{"compound": "short-circuited ZrB2(0001)/HfO2(001)/ZrB2(0001) capacitor with a polar Pca2_1 film and B-terminated electrodes", "system": "8 cation layers thick, AlB2-type ZrB2 strained to match the film, abrupt interfaces, single domain, polarization referenced to cubic fluorite", "method": "RPBE on r²SCAN+rVV10 geometries", "remark": "the same calculation in HSE06 missed its lab check", "hole barrier height for polarization directed toward the interface [eV]": 1.40}